Calculated properties

| Crystal | Case | Method | Remark | Mean Bader charge before the modification, lifted surface In bonded to 1 O of the added atoms [e] | Mean Bader charge on the modified surface, lifted In bonded to 1 added O [e] |
|---|---|---|---|---|---|
| O/InP(110) with 12.2 O atoms nm⁻² adsorbed on the originally clean surface | surface area of 1.47 nm² per cell | r2SCAN+rVV10 | a rebuilt layer, which a real surface needn't reach | 0.87 | 0.81 |